{"compound": "IrCo3Ni", "space_group": "Imm2, No. 44", "system": "+2% biaxial strain in the (010) plane", "method": "GGA-PBEsol", "average volume per atom [A^3/atom]": 11.3}
{"compound": "Zr2PdSi2", "space_group": "P4/mbm", "method": "r²SCAN", "ΔHf [eV per atom]": -0.96}
{"compound": "NaAlCr2O8", "space_group": "C2/m, No. 12", "method": "HSE", "average distance from the Al site to its 6 nearest neighbors [Å]": 1.894}
{"compound": "Ba2HfFeO6", "space_group": "Fm-3m, No. 225", "method": "rMS-RPBEl", "average volume per atom [A^3/atom]": 13.1}